Computed values

InGaZnO<sub>4</sub> in the amorphous state, Zn atom (bonded to 4 O and 1 H; to 4 O without the defect; 1.88 Å from the defect) at an O vacancy holding one H (charge -1; as H on metal; the missing O was bonded to 1 In, 1 Ga and 1 Zn; nearest metals Ga at 1.8 Å, Zn at 2.1 Å, In at 2.6 Å, Zn at 2.7 Å and Zn at 3.3 Å) by LAK on r2SCAN geometries (remark: such values missed their lab check; a learned potential made the glass; it may ionize in a larger cell; metals trap two of the electrons, and in HSE06 such forms are almost never as stable as charge +1; includes a lasting rearrangement of the glass) -> nuclear quadrupole coupling constant C_Q of ⁶⁷Zn 31.7 MHz